## gaseous SiHMe(OEt), name: ethoxohydrido(methyl)silicon
CCSD(T)//ωB97X-D3(BJ) results
remark: not checked against measurements
ionisation energy (vertical): 7.49 eV
adiabatic ionization energy: 6.35 eV
vertical first electron affinity: 0.40 eV
electron affinity (adiabatic): 1.10 eV
vertical photodetachment energy of the anion: 1.82 eV

## bond scission in (CH₃)₃CN* to give CH₃C(CH₃)N* and CH₃* on the N-terminated ε-TaN(101̄1) slab
RPBE//rev-vdW-DF2 results
remark: not checked against measurements
surface reaction energy ΔE, each adsorbate in its own cell: -0.31 eV

## O-transfer step from adsorbed CH₂CO to the Rh(111) surface, CH₂CO* → CH₂C* + O*
rev-vdW-DF2 results
remark: this method missed its lab check
E_a from the adsorbed reactant: 1.32 eV
saddle-point energy with respect to the gaseous reactant: -0.46 eV

## Si–N bond cleavage by F⁻ in the silicon nitride cluster model Si(NHSiH₃)(OH)₂-NHSiH₃ in aqueous solution, 3 further explicit waters, etchant at 1 mol/L, associative path
LC-ωPBE-D3(BJ)/SMD//B3LYP-D4 results
remark: this method missed its lab check; in ωB97M-V/SMD it lies below a neighboring minimum, so is no barrier from that side
Gibbs free energy of the second transition state (H transfer) relative to the separated reactants at 25 °C: 62.4 kJ mol⁻¹

## interstitial Cl in amorphous In-Ga-Zn oxide (In:Ga:Zn = 2:1:2), at a site where it rests at charge -1 as a chloride ion, with Cl bonded to Zn at 2.62 Å, In at 2.62 Å, Zn at 2.83 Å, Zn at 2.83 Å, Fermi level at the conduction band minimum, against ½Cl2
DD-PBE0 results
remark: a learned potential made the glass; not checked against measurements; one site in one model
E_f (q = -1): -0.46 eV

## gas-phase dissociation Rh(thd)(CO) → Rh(CO) + thd, thd: 2,2,6,6-tetramethyl-3,5-heptanedionato
ωB97M-V//ωB97X-D3(BJ) results
remark: not checked against measurements
energy required to break the bond at T = 0 K: 3.42 eV

## 4H-SiC, C–vacancy complex (C(Si)–V(Si)), 4H polytype, charge -1, spin 3/2, on the hexagonal site of Si and the quasi-cubic site of Si, about Cs symmetry, nucleus: C with 3 Si at 1.83 Å, 3.63 Å from the atom with the most spin
r2SCAN on HSE06 geometries results
remark: in a test radical the isotropic part was over 25% off the all-electron value
isotropic ¹³C hyperfine coupling constant: 57.3 MHz
¹³C anisotropic hyperfine parameter b (A∥ = a + 2b): 16.0 MHz

## β-Si₃N₄, substitutional La on the Si site, charge -1, La relaxed off the site, like an interstitial beside a vacancy
HSE06 hybrid DFT results
remark: its small supercell probably lowers the symmetry
interatomic distance between La and the 5th nearest of the nitrogen atoms neighboring it or its starting position: 4.00 Å
La–N bond-stretching force constant (5th closest N atom among the neighbours of La and of its original site): -0.6 eV/Å²

## a-HfO₂ with an OH site density of 6.7 sites/nm², dimethylbis(methylcyclopentadienyl)hafnium adsorbed on a full inhibitor layer of aniline (bound by aniline + OH* → C6H6N* + H2O; 4.2 per nm²), 1.19 nm² cell
transition-state theory on ωB97M-V//r2SCAN+rVV10 results
remark: not checked against measurements; crowded by its periodic images; one patch of a glass that a learned potential made; with estimated vibrations
molecular desorption activation energy from the local Arrhenius slope at 250 °C: 0.75 eV
log10 of the first-order rate constant for molecular desorption in s⁻¹ at 150 °C: 9.4
log10 of the first-order rate constant for molecular desorption in s⁻¹ at 250 °C: 11.1
log10 of the first-order rate constant for molecular desorption in s⁻¹ at 350 °C: 12.3

## Ga single atom on pristine GaS monolayer, free-standing, at the transition state for passing through
r2SCAN+rVV10 results
atom-to-midplane distance of the sheet: 0.63 Å
q_Bader(Ga): 0.33 e
Hirshfeld moment on Ga: 0.14 Bohr magnetons
total magnetic moment: 1 Bohr magnetons
nearest-neighbor Ga–S distance: 2.29 Å
closest Ga-Ga contact: 2.39 Å

## N_Si–H complex near the Si(001)/Al₂O₃ interface, 3.5 Å into the Si from interface 1, the upper (001) face of Si against Al2O3
TASK results
remark: one site in one model; shallow levels aren't counted; the passivant doesn't stay bonded at the defect
charge state stable for all Fermi levels in the Si band gap: 0.00 e

## rutile GeO₂ (P4₂/mnm), substitutional S on the O site
DD-RSH-CAM results
remark: a charge may not be stable
zero-phonon line energy E_ZPL for capture of an electron by the defect with charge +1: 2.98 eV
reorganisation energy λ for electron capture by a centre of charge +1: 0.93 eV
mean phonon energy ħω for electron capture at q = +1: 77 meV
Huang–Rhys factor S (lower bound, electron capture, q = +1): 12.0
classical ΔE_b for nonradiative electron capture at charge +1: 1.13 eV
PL band maximum ħω_max for radiative capture of a CBM electron in charge state +1: 2.05 eV